We ran r2SCAN on r2SCAN+rVV10 geometries on 2H-WSe2 (P63/mmc) with Br on 1% of the Se sites (3.2×10²⁰ cm⁻³) (bulk layered crystal, periodic array of neutral dopants, at the undoped r2SCAN+rVV10 lattice, no spin-orbit coupling) (remark: the same calculation in HSE06 missed its lab check) and found that its Drude effective mass in the c direction of the dopant-free host with the same number of electrons in rigid bands is 0.511 mₑ and its optical effective mass for E ⊥ c (pure host, rigid bands, equal electron count) is 0.562 mₑ. We ran LAK on r2SCAN geometries on Zn2SnO4 (P4122) doped to 1.5×10²¹ cm⁻³ with Ce on the Zn sublattice (6.25% of sites) (periodic array of neutral dopants, site beside 4 O, at the undoped r2SCAN lattice, site symmetry 2, no spin-orbit coupling) (remark: the same calculation in HSE06 missed its lab check) and found that its Drude effective mass in the c direction of the dopant-free host with the same number of electrons in rigid bands is 0.460 mₑ and its optical effective mass for E ⊥ c (pure host, rigid bands, equal electron count) is 0.470 mₑ. When bulk SnO2 (P42/mnm) in which I substitutes for 3.12 mol% of the O (dopant density 1.7×10²¹ cm⁻³) (periodic array of neutral dopants, at the undoped r2SCAN lattice, site symmetry m, no spin-orbit coupling) is calculated with TASK on r2SCAN geometries (remark: the same calculation in HSE06 missed its lab check; the host is distorted throughout the cell; another form is close in energy, and other methods may prefer it), the Drude effective mass in the c direction of the dopant-free host with the same number of electrons in rigid bands is 0.406 mₑ and the optical effective mass for E ⊥ c (pure host, rigid bands, equal electron count) is 0.490 mₑ. When Si3Ge (P-4m2) doped with boron to 3.8×10²⁰ cm⁻³ (1.04% of the silicon sites) (ordered alloy, periodic array of neutral dopants, site beside 4 Si, at the undoped r2SCAN lattice, site symmetry -42m, no spin-orbit coupling) is calculated with TASK on r2SCAN geometries (remark: the same calculation in HSE06 missed its lab check; another form is close in energy, and other methods may prefer it), the c-axis optical mass m*_opt (undoped host, rigid bands, same hole concentration) is 0.293 mₑ and the rigid-band basal-plane (⊥ c) hole optical mass of the dopant-free host at the same carrier concentration is 0.296 mₑ.